Crystal; Symmetry; Case; Theory; Remark; Result
3C-CSi; -; Au(C) defect, +3 charge state, 1 × 10²⁰ defects per cm³, excluding phonon scattering by free carriers; PBEsol (partly with r²SCAN force constants) + T-matrix and Boltzmann transport; "the same calculation in r2SCAN missed its lab check on dopants that give free carriers; the defect's scattering is probably a little low; from a small supercell, whose images affect the defect strongly"; "reduction of the lattice thermal conductivity at 300 K 69 %; added thermal resistivity at 300 K 4.6 m K/kW"
cubic diamond (C); -; Sn(C) defect, charge q = 0, n_def = 1×10²⁰ cm⁻³; HSE06 (partly with r²SCAN force constants) + T-matrix and Boltzmann transport; "the same calculation in r2SCAN missed its lab check; from a small supercell, whose images affect the defect strongly"; "reduction of the lattice thermal conductivity at 300 K 81 %; added thermal resistivity at 300 K 1.6 m K/kW"
zinc-blende BP; F-43m; Ta on B's site, charge +2, Ta relaxed off the site, no free-carrier scattering, 1e20 defects/cm³; HSE06 (partly with r²SCAN force constants) + T-matrix and Boltzmann transport; "the same calculation in r2SCAN missed its lab check on dopants that give free carriers; from a small supercell, whose images affect the defect strongly"; "reduction of the lattice thermal conductivity at 300 K 81 %; added thermal resistivity at 300 K 7.7 m K/kW"
GaInO4Zn; R3m, #160; zinc-site vanadium, ordered structure, charge state +3, phonon-carrier scattering neglected, defect concentration 1×10²⁰ cm⁻³, directionally averaged; PBEsol (partly with r²SCAN force constants) + T-matrix and Boltzmann transport; "the same calculation in r2SCAN missed its lab check on dopants that give free carriers; the defect's scattering is probably a little low; the real, disordered material conducts heat much less well; probably a little high, from the phonon mesh"; "reduction of the lattice thermal conductivity at 300 K 28 %; added thermal resistivity at 300 K 16 m K/kW"
β-N4Si3; -; B(i) defect, charge state +1, free-carrier scattering neglected, defect concentration 1 × 10²⁰ cm⁻³, directionally averaged; r²SCAN + T-matrix and Boltzmann transport; "this method missed its lab check on dopants that give free carriers; the defect's scattering is probably a little low; this method makes the pure crystal's conductivity far too high; a defect's relative effect may be much too large"; reduction of the lattice thermal conductivity at 300 K 47 %
α-Al2O3; R-3c; Be on Al's site, charge +3, Be relaxed off the site, no free-carrier scattering, 1e20 defects/cm³, averaged over directions; PBEsol (partly with r²SCAN force constants) + T-matrix and Boltzmann transport; "the same calculation in r2SCAN missed its lab check on dopants that give free carriers; the defect's scattering is probably a little low"; "reduction of the lattice thermal conductivity at 300 K 27 %; added thermal resistivity at 300 K 9.9 m K/kW"
BN; F-43m; Sn on B's site, charge +1, no free-carrier scattering, 1e20 defects/cm³; HSE06 (partly with r²SCAN force constants) + T-matrix and Boltzmann transport; "the same calculation in r2SCAN missed its lab check on dopants that give free carriers; the defect's scattering is probably a little low; from a small supercell, whose images affect the defect strongly"; "reduction of the lattice thermal conductivity at 300 K 64 %; added thermal resistivity at 300 K 2.0 m K/kW"
wurtzite AlN; -; Ti(Al) defect, charge q = 0, spin moment 1 μB, n_def = 1×10²⁰ cm⁻³, orientationally averaged; r²SCAN + T-matrix and Boltzmann transport; "this method missed its lab check; leaves out scattering by the defect's spin or reorientation"; "reduction of the lattice thermal conductivity at 300 K 52 %; added thermal resistivity at 300 K 3.2 m K/kW"